DFT results

Formula, Symmetry, Case, Functional, Remark, Result
1T-vanadium(IV) selenide, -, "(01-13) face, Se termination above V", r²SCAN+rVV10, -, out-of-plane displacement of outer selenium atoms (positive away from the slab centre) -0.04 Å
AuInS, P21/c, Cl on S's site, r²SCAN with HSE06 band edges, further charges may be stable, (+/0) donor level above the valence band 1.37 eV; (+/0) donor level below the conduction band 0.02 eV
monoclinic Y2Pt6Al intermetallic, C2/m, "(100) face, Y termination above 2 Pt", DFT-r2SCAN, -, specific surface energy 1.67 J/m2
orthorhombic AgHg2BS4, Pmn21, sulfur-on-boron antisite defect, DFT-HSE06, further charges may be stable, (3+/+) transition level above the valence band 0.64 eV; (3+/+) transition level below the conduction band 1.01 eV; (+/0) donor level above the valence band 1.05 eV; (+/0) donor level below the conduction band 0.59 eV; (0/-) acceptor level above the valence band 1.06 eV; (0/-) acceptor level below the conduction band 0.58 eV
orthorhombic ErPdSn intermetallic, Pnma, "(101) face, Er2PdSn termination above PdSn", DFT-r2SCAN, -, specific surface energy 1.11 J/m2
triclinic RbSb2Po4, P-1, "antimony monovacancy, 2i site at (0.15, 0.2, 0.53), under the growth conditions most favorable for the defect", r²SCAN+rVV10 with HSE06 band edges, further charges may be stable, defect formation energy E^f for a mid-gap Fermi level 0.40 eV
tetragonal barium hafnium oxide Ba2HfO4, I4/mmm, "(001) face, O termination above Ba, from the bulk band edges", DFT-HSE06, -, CBM depth below vacuum -0.34 eV
LaTmO3, Pnma, "interstitial La, in the growth that favours it most", r²SCAN with HSE06 band edges, further charges may be stable, defect formation energy of the +3 charge state for EF at the valence band edge -6.39 eV; defect formation energy of the +2 charge state for EF at the valence band edge -2.02 eV; defect formation energy of the +1 charge state for EF at the valence band edge 2.32 eV; defect formation energy of the 0 charge state for EF at the valence band edge 6.83 eV; defect formation energy of the -1 charge state for EF at the valence band edge 11.52 eV; defect formation energy of the -2 charge state for EF at the valence band edge 17.29 eV
BaPd5, P6/mmm, "(10-10) surface, ending in half a plane of BaPd over Pd", DFT-r2SCAN, -, specific surface energy 1.29 J/m2
hexagonal molybdenum(IV) selenide, P-6m2, "(0001) face, Se termination above Mo", r²SCAN+rVV10, -, specific surface energy 0.12 J/m2
tetragonal Ti2Pt2GaBi intermetallic, I-42d, "(101) face, half a layer of Pt termination above TiBi", DFT-r2SCAN, -, out-of-plane displacement of outer platinum atoms (positive away from the slab centre) -0.34 Å
Cu2Cd0.25Zn0.75GeSe4, I-42m, random alloy, DFT-r2SCAN, -, average Cd–Se nearest-neighbor distance 2.65 Å; average Zn–Se nearest-neighbor distance 2.48 Å
orthorhombic Y3SbO7, Cmcm, "(011) face, O termination above 2 O", DFT-r2SCAN, -, position of filled surface states above the valence band edge 0.19 eV; depth of empty surface states below the conduction band minimum 0.76 eV; mean of the two principal surface stresses (tension positive) 2.4 N/m
rhombohedral gallium selenide Ga7Se10, R32, "selenium monovacancy, 9d site (0.59, 0, 0)", DD-RSH-CAM, -, (0/-) acceptor level above the valence band 1.90 eV; (0/-) acceptor level below the conduction band 1.10 eV; (-/2-) double acceptor level above the valence band 2.23 eV; (-/2-) double acceptor level below the conduction band 0.77 eV
monoclinic ZnSnSbAs, Cc, "(110) face, half a layer of Sb termination above Zn, from the bulk band edges", DFT-HSE06, -, ionization potential 4.54 eV
cubic gallium aluminum phosphide Ga7AlP8, F-43m, "magnesium substitutional on gallium, on the 24g position, fractional coordinates 0.0, 0.25, 0.25", r²SCAN with HSE06 band edges, -, (0/-) acceptor level above the valence band 0.07 eV; (0/-) acceptor level below the conduction band 2.20 eV